crystal & case & theory & remark & result \\
\hline
CH₃OH adsorbed on Ru(0001) already carrying 2.9 CH₂CHCH₂ adsorbates per square nanometre & slab area 1.02 × 10⁻¹⁴ cm² per cell & rev-vdW-DF2 & this method missed its lab check on clean surfaces & adsorption energy ΔE_ads (exothermic negative) -0.56 eV \\
ZrCp(NMe2)3 adsorbed on hydroxylated wurtzite ZnO(0001), with 5.6 bridging OH per nm² & molecularly adsorbed at 0.92 per nm² & HSE06-D3//r2SCAN+rVV10 & not checked against measurements; partly dissociated, with a bond stretched by over 18%; the slab has an unscreened polarization field; a bond of the surface opens & adsorbate binding energy Eb (more negative = stronger binding) -2.41 eV \\
Mg(η5-C5H5)2 on clean platinum (111) & molecularly adsorbed at 0.94 per nm² & r2SCAN+rVV10 & this method missed its lab check; partly dissociated, with a bond stretched by over 18% & adsorbate binding energy Eb (more negative = stronger binding) -3.22 eV \\
Cl₂ on GaN(0001) with 75% of top Ga sites capped by OH and 25% by H₂O & molecularly adsorbed at 0.95 per nm² & RPBE-D3//r2SCAN+rVV10 & not checked against measurements; the slab has an unscreened polarization field; the surface is metastable, as it has a lower form & adsorbate binding energy Eb (more negative = stronger binding) -0.30 eV \\
Hf(N(CH3)2)4 adsorbed on Si-terminated HfSi(210) (axes b < c < a) & - & RPBE//rev-vdW-DF2 & the same calculation in rev-vdW-DF2 missed its lab check & adsorption energy ΔE_ads (exothermic negative) 0.20 eV; ΔE_form (ref. Hf(s), CH₄(g), NH₃(g), H₂(g)) 7.73 eV \\
SiH4 adsorbed on Si-terminated CoSi2(111) precovered with 2.7 Me-amd per nm² & 1.49 nm² cell, Me-amd: N,N'-dimethylacetamidinate & RPBE//rev-vdW-DF2 & the same calculation in rev-vdW-DF2 missed its lab check on clean surfaces; the layer rearranges into a lower form than its reference; the layer has a lower arrangement that the search missed & adsorption energy ΔE_ads (exothermic negative) 0.34 eV \\
SiH3Cl adsorbed on Si-terminated IrSi(011) (axes b < a < c) precovered with 4.4 PF3 per nm² & 1.57 nm² cell & rev-vdW-DF2 & this method missed its lab check on clean surfaces & adsorption energy ΔE_ads (exothermic negative) -0.27 eV \\
Rh(hfac)(CO)2 adsorbed on Rh(211) precovered with 5.6 O per nm² & 1.78 nm² cell, hfac: hexafluoroacetylacetonate & rev-vdW-DF2 & this method missed its lab check on clean surfaces & adsorption energy ΔE_ads (exothermic negative) -2.13 eV \\
Mo(PhMe)2 adsorbed on Mo(110) precovered with 1.1 PhMe per nm² & 1.75 nm² cell & rev-vdW-DF2 & this method missed its lab check on clean surfaces & adsorption energy ΔE_ads (exothermic negative) -1.70 eV; shift in adsorption energy vs. the clean surface (positive if weaker) 0.35 eV \\
AlH2(EtCp) adsorbed on Al-terminated NiAl(100) & - & RPBE//rev-vdW-DF2 & the same calculation in rev-vdW-DF2 missed its lab check; an adsorbate's ring lies on the surface, and has nearly left its metal & adsorption energy ΔE_ads (exothermic negative) -1.83 eV; formation energy, ΔE_form, using solid Al, CH₄ gas and H₂ gas as references 6.82 eV \\
CO₂ on tetragonal WSi₂(112), Si-terminated, precovered with CO (9.6 nm⁻²) & slab area 1.24 × 10⁻¹⁴ cm² per cell & RPBE//rev-vdW-DF2 & the same calculation in rev-vdW-DF2 missed its lab check on clean surfaces; the surface itself rearranges; the layer rearranges into a lower form than its reference; an adsorbed state may be short-lived; the layer has a lower arrangement that the search missed; the search may have missed a lower arrangement of the layer; may include a further rebuilding of the surface; the layer is metastable & adsorption energy ΔE_ads (exothermic negative) 1.18 eV \\
Co(CO)₄ adsorbed on the mixed aluminum/cobalt-terminated (110) face of CoAl already covered with 2.2 CH₃CH(CH₂)CH₃ species per square nanometer & slab area 0.91 × 10⁻¹⁴ cm² per cell & rev-vdW-DF2 & this method missed its lab check on clean surfaces; it may split as it lands & adsorption energy ΔE_ads (exothermic negative) -4.17 eV \\
IrO₂ on the (100) surface of iridium & - & RPBE//rev-vdW-DF2 & the same calculation in rev-vdW-DF2 missed its lab check & adsorption energy ΔE_ads (exothermic negative) -3.76 eV; formation energy, ΔE_form, using solid Ir, H₂O gas and H₂ gas as references 1.78 eV \\
acetylacetone (enol) adsorbed on α-cristobalite SiO2(101) with 4.9 Cl per nm² & molecularly adsorbed at 0.61 per nm² & RPBE-D3//r2SCAN+rVV10 & not checked against measurements & adsorbate binding energy Eb (more negative = stronger binding) -0.38 eV \\
AlHCl₂(ads) on Ni₂Al₃(101̄1) with Al termination & - & rev-vdW-DF2 & this method missed its lab check & adsorption energy ΔE_ads (exothermic negative) -2.39 eV; formation energy, ΔE_form, using solid Al, HCl gas and H₂ gas as references -4.06 eV \\
CH₃CH₂CH₃ adsorbed on Al/Cu-terminated θ-CuAl₂ (101) slab & - & optB88-vdW//rev-vdW-DF2 & the same calculation in rev-vdW-DF2 missed its lab check & adsorption energy ΔE_ads (exothermic negative) -0.34 eV; ΔEf [CH₄(g)/H₂(g) reference] 0.99 eV \\
HNMe2 adsorbed on Si(100)-(2×1), with one Br on each dimer atom & molecularly adsorbed at 0.85 per nm² & rev-vdW-DF2//r2SCAN+rVV10 & not checked against measurements & adsorbate binding energy Eb (more negative = stronger binding) -0.27 eV \\
Sn(NMe2)4 adsorbed on bare bixbyite Y2O3(111) & molecularly adsorbed at 0.52 per nm² & ωB97M-V//r2SCAN+rVV10 & not checked against measurements & adsorbate binding energy Eb (more negative = stronger binding) -2.95 eV \\
NF3 adsorbed on aminated monoclinic HfO2(001), with 3.8 bridging NH2 and 3.8 bridging OH per nm² & coverage 0.95 per nm², intact & r2SCAN+rVV10 & not checked against measurements; the surface is metastable, as it has a lower form; at best metastable, as a reacted form is lower in r2SCAN+rVV10 & adsorbate binding energy Eb (more negative = stronger binding) -0.39 eV \\
SiH₄(ads) on Si-terminated t-MoSi₂(112) (Cl precoverage = 8.1 nm⁻²) & slab area 1.24 × 10⁻¹⁴ cm² per cell & rev-vdW-DF2 & this method missed its lab check on clean surfaces; the surface itself rearranges; the layer has a lower arrangement that the search missed; may include a further rebuilding of the surface & adsorption energy ΔE_ads (exothermic negative) -0.25 eV; shift in adsorption energy vs. the clean surface (positive if weaker) -0.02 eV \\
O₃ on Ge(100)-(2×1) bearing a SH–H pair on every dimer in the same-side (non-alternating) arrangement along the row & molecularly adsorbed at 0.78 per nm² & ωB97M-V//r2SCAN+rVV10 & not checked against measurements; at best metastable, as a reacted form is lower in r2SCAN+rVV10; a bond of the surface opens & adsorbate binding energy Eb (more negative = stronger binding) -1.26 eV \\
RuO4 adsorbed on Ru/Si-terminated CsCl-type RuSi(110) precovered with 4.1 I per nm² & 0.97 nm² cell & optB88-vdW//rev-vdW-DF2 & the same calculation in rev-vdW-DF2 missed its lab check on clean surfaces; the surface itself rearranges; the layer rearranges into a higher form than its reference, and a lower one may exist & adsorption energy ΔE_ads (exothermic negative) -4.15 eV; shift in adsorption energy vs. the clean surface (positive if weaker) 1.10 eV \\
pyridine adsorbed on fluorinated bixbyite In2O3(111), with 10.1 F per nm² & molecularly adsorbed at 0.56 per nm² & r2SCAN+rVV10 & not checked against measurements; one of several forms of this termination & adsorbate binding energy Eb (more negative = stronger binding) -1.72 eV \\
Si₂Cl₆(ads) on the mixed Si–Ti termination of C54-TiSi₂(131) (unit cell edges a < b < c) & - & RPBE//rev-vdW-DF2 & the same calculation in rev-vdW-DF2 missed its lab check & adsorption energy ΔE_ads (exothermic negative) 0.22 eV; formation energy (gas-phase references: HCl, SiH₄, H₂) -3.79 eV \\
MgCp2 adsorbed on bare Cu(100) & coverage 0.99 per nm², intact & vdW-DF2 & the same calculation in r2SCAN+rVV10 missed its lab check; at best metastable, as a reacted form is lower in r2SCAN+rVV10 & adsorbate binding energy Eb (more negative = stronger binding) -0.54 eV \\
Ni-terminated δ-Ni₂Si(100) (axes b < a < c) precovered with 2.9 CH₂CHCH₂ per nm² with adsorbed atomic I & slab area 1.05 × 10⁻¹⁴ cm² per cell & rev-vdW-DF2 & this method missed its lab check on clean surfaces; the layer rearranges into a higher form than its reference, and a lower one may exist & adsorption energy ΔE_ads (exothermic negative) -2.60 eV; shift in adsorption energy vs. the clean surface (positive if weaker) 0.52 eV \\
atomic Cl adsorbed on Si-terminated Mo3Si(110) precovered with 17.7 F per nm² & 1.35 nm² cell & optB88-vdW//rev-vdW-DF2 & the same calculation in rev-vdW-DF2 missed its lab check on clean surfaces; the surface itself rearranges; the layer rearranges into a higher form than its reference, and a lower one may exist & adsorption energy ΔE_ads (exothermic negative) -2.44 eV; shift in adsorption energy vs. the clean surface (positive if weaker) 0.87 eV \\
O₃ adsorbed on the unterminated zinc blende ZnS(110) surface & molecularly adsorbed at 0.82 per nm² & ωB97M-V//r2SCAN+rVV10 & the same calculation in r2SCAN+rVV10 missed its lab check; at best metastable, as a reacted form is lower in r2SCAN+rVV10 & adsorbate binding energy Eb (more negative = stronger binding) -0.30 eV \\
CF₂ on the clean (112̄0) surface of 4H-polytype SiC & molecularly adsorbed at 0.93 per nm² & RPBE-D3//r2SCAN+rVV10 & the same calculation in r2SCAN+rVV10 missed its lab check; at best metastable, as a reacted form is lower in r2SCAN+rVV10 & adsorbate binding energy Eb (more negative = stronger binding) -2.73 eV \\
C₂H₄ on free-standing single-layer h-BN & molecularly adsorbed at 0.74 per nm² & r2SCAN+rVV10 & not checked against measurements & adsorbate binding energy Eb (more negative = stronger binding) -0.19 eV \\
I_ad on the Al-terminated Al₃Ti(110) slab already bearing 5.7 Al(CH₃) adsorbates per nm² & slab area 1.4 × 10⁻¹⁴ cm² per cell & r2SCAN+rVV10//rev-vdW-DF2 & the same calculation in rev-vdW-DF2 missed its lab check on clean surfaces; the layer has a lower arrangement that the search missed; the search may have missed a lower arrangement of the layer & adsorption energy ΔE_ads (exothermic negative) -2.67 eV; shift in adsorption energy vs. the clean surface (positive if weaker) 0.07 eV \\
Zr(NEtMe)4 adsorbed on chlorinated rutile TiO2(110), with 2.6 terminal Cl and 2.6 bridging Cl per nm² & molecularly adsorbed at 0.44 per nm² & rev-vdW-DF2//r2SCAN+rVV10 & not checked against measurements; the gap nearly closes, so it's sensitive to the cell and method; depends on the slab's thickness & adsorbate binding energy Eb (more negative = stronger binding) -1.42 eV \\